Computed values

| Compound | Symmetry | Functional | Remark | Result |
|---|---|---|---|---|
| SrSeO3 | P21/c, No. 14 | r²SCAN+rVV10 | - | bulk modulus K 55 GPa |
| In4TiO4 | I-4, No. 82 | HSE06 | - | calculated bandgap energy 0.00 eV |
| Pb2NiF6 | I4/mmm, No. 139 | r²SCAN+U | - | crystal density 7.99 g cm⁻³; energy relative to the most stable decomposition products 10 meV per atom |
| CuHgZn2InS5 | P1, No. 1 | r2SCAN | - | crystal density 5.21 g cm⁻³; energy relative to the most stable decomposition products 16 meV per atom; cohesive energy (E_coh) 3.11 eV atom⁻¹ |
| Li2MgSiTe4 | I-4, No. 82 | HSE06 | - | calculated min. direct gap 2.66 eV; calculated band gap with SOC 2.29 eV |
| RbSc3Zr4B12O2 | P-6m2, No. 187 | r2SCAN | - | modulus of elasticity in shear 156 GPa; Young's modulus of elasticity 367 GPa |
| KY2AuO4 | P-3m1, No. 164 | r2SCAN | - | vertical energy spacing from the valence band edge to the next band below 0.77 eV; minimum splitting between the top two valence bands near the VBM 0.67 eV; absolute VBM offset between spin channels 0.00 eV |
| α-Fe | - | r²SCAN, with faces that a learned potential relaxed and DFT didn't | - | formation energy of a 5 nm nanoparticle from MLIP-relaxed slabs (no DFT relaxation) 0.253 eV atom⁻¹ |
| Y5Ge6 | Cmmm | r2SCAN | - | elongation of the equilibrium crystal habit 1.15; flatness of the equilibrium crystal shape 1.04; surface energy weighted by Wulff facet area fractions 0.89 J m-2; formation energy at a particle size of 5 nm -0.701 eV atom⁻¹; Wulff crystal sphericity 0.91 |
| Cd3Al2Sn3As8 (101) | P-42m, No. 111 | r²SCAN+rVV10 | may be polar | surface energy σ 0.75 J m-2 |
| MgRe2N4 | P-3m1, No. 164 | r2SCAN | - | modulus of elasticity in shear 60 GPa; Young's modulus of elasticity 156 GPa |
| SnGe2Si | I-42d, No. 122 | PBEsol | - | formation energy 0.04 eV atom⁻¹ |